Within r2SCAN+rVV10//rev-vdW-DF2, the reaction cyclo[CH(SiCl3)CHCHCHCH]* → cyclo[CH(SiCl2)CHCHCHCH]* + Cl* on Si-terminated C49-TiSi2(021) (axes a < c < b) (remark: not checked against measurements) is found to have a reaction energy (each species adsorbed separately) of -0.74 eV. Within optB88-vdW//rev-vdW-DF2, the reaction SiICH2CHCH2* → CH2CHCH2* + SiI* on Si-terminated MnP-type RhSi(011) (axes b < a < c) (remark: not checked against measurements) is found to have a reaction energy (each species adsorbed separately) of 0.28 eV.